Simulation summary

PBEsol+DMFT at 600 K, paramagnetic predicts that HoCrO4 (space group I41/amd) (double counting: following, kelvin: 600) (remark: 4f levels left out; 4f moments left out) has a paramagnetic bandgap E_g calculated with DMFT of 0.0 eV, an effective mass enhancement from dynamical mean-field theory of 2.00, a γ_DMFT per f.u. of 45.8 mJ/(mol K²), a largest PM-state long-lived site magnetic moment along one axis calculated with DMFT of 0.90 μB and a largest instantaneous local magnetic moment along one axis from DMFT of 1.79 μB.

r2SCAN+rVV10 predicts that La2TiWS6 (space group P21) has a formation enthalpy of -1.79 eV per atom.

r²SCAN gives Hf2NbFe (space group Amm2) a net magnetic moment μ of 0.00 μB per atom.

HSE06 fit to orders, Monte Carlo gives FeOsO4 (space group I41md) (remark: classical, and 1050 K with the quantum factor) a Néel temperature from HSE06 energy mapping of 679 K.